DFT results

When Ge2 S5 Sr2 (P2<sub>1</sub>/c) is calculated with r2SCAN meta-GGA, the effective mass of electrons is 0.95 m0. We ran r2SCAN meta-GGA on Ca2 Rh2 Zn1 (Immm) and found that its heat of formation is -0.49 eV per atom. When C12H14I6N2 (P-1) is calculated with r2SCAN+rVV10, the electron effective mass m<sub>e</sub>* (14° off the b-axis) is 2.9 m0, the electron effective mass at 19° from c* is 4.5 m0 and the electron effective mass at 15° from the normal to the bc plane is 20 m0. When Fe8 Mo3 Ti1 (P3m1) is calculated with r2SCAN meta-GGA, the Ti 3d electron count per atom (filled states) is 2.8, the occupied Ti 3d band centre relative to E<sub>F</sub> is -1.78 eV, the Mo 4d electron count per atom (filled states) is 5.4, the occupied Mo 4d band centre relative to E<sub>F</sub> is -2.21 eV, the Fe 3d electron count per atom (filled states) is 6.7 and the occupied Fe 3d band centre relative to E<sub>F</sub> is -2.65 eV. When Y2Ni4Ga3Al (P-4m2) is calculated with r2SCAN meta-GGA, the d<sub>NN</sub>(Ni–Ga) is 2.36 Å, the d<sub>NN</sub>(Ni–Al) is 2.42 Å and the d<sub>NN</sub>(Y–Ni) is 3.07 Å. When Cl4 K1 Na1 Sr1 (Imma) is calculated with r2SCAN+rVV10, the effective mass of electrons is 0.50 m0. We ran r2SCAN shifted to the HSE06 gap on Ca2 O6 Ta1 Tm1 (P2<sub>1</sub>/c) and found that its n(0) is 1.96, its high-frequency relative permittivity is 3.85, its index of refraction at 589 nm is 2.00, its optical anisotropy Δn in the long-wavelength limit is 0.018, its birefringence Δn at 589 nm is 0.019 and its Abbe value is 39. We ran r2SCAN meta-GGA on Al1 O6 Pt1 Ta1 (P4<sub>2</sub>nm) and found that its SOC-corrected cohesive energy is 6.03 eV per atom. We ran r2SCAN+rVV10 on Ca5Sb3F (I4/mcm) and found that its bulk modulus B is 44 GPa. When Tl3BiBr6 (P21/c) is calculated with r2SCAN+rVV10, the d<sub>NN</sub>(Bi–Br) is 2.86 Å and the d<sub>NN</sub>(Tl–Br) is 3.21 Å. We ran r2SCAN meta-GGA on Al2 Co1 (Fddd) and found that its unscreened free-electron (Drude) plasma energy is 3.99 eV, its unscreened plasma energy (minimum over polarisation directions) is 3.34 eV, its energy of the lowest-lying plasmon is 18.81 eV, its solar absorptivity of the opaque material is 45 %, its T<sub>vis</sub> of a 10 nm film is 35 % and its bandwidth of hyperbolic dispersion is 0.00 eV. When Li2 P2 S6 (C2/m) is calculated with r2SCAN meta-GGA, the P 3p electron count per atom (filled states) is 2.8, the S 3p electron count per atom (filled states) is 4.6 and the occupied S 3p band centre relative to the VBM is -2.42 eV. We ran r2SCAN meta-GGA on MgGa3Sn (Pmmn) and found that its mean atoms-in-molecules (AIM) basin volume for Mg is 7.6 Å^3, its mean atoms-in-molecules (AIM) basin volume for Ga is 22.8 Å^3 and its mean atoms-in-molecules (AIM) basin volume for Sn is 28.8 Å^3. We ran r2SCAN meta-GGA on Ge1 Mn2 Ni3 (R-3m) and found that its plasma frequency is 2.82 eV, its RMS Fermi velocity is 2.45 ×10⁵ m/s, its ρ<sub>0λ</sub> product is 17.6 ×10⁻¹⁶ Ω m², its minimum plasma frequency is 2.48 eV, its ω<sub>p</sub>,max is 3.41 eV and its figure of merit ρλ along the optimal transport axis is 13.1 ×10⁻¹⁶ Ω m². When F9 Mo2 O2 Rb1 (P2/c) is calculated with r2SCAN+rVV10, the F 2p electron count per atom (filled states) is 5.5 and the occupied F 2p band centre relative to the VBM is -1.82 eV. We ran r2SCAN+rVV10 on C<sub>20</sub>H<sub>18</sub>B<sub>2</sub>N<sub>2</sub>O<sub>12</sub> (P-1) and found that its valence-band separation E<sub>v1</sub> − E<sub>v2</sub> is 0.10 eV.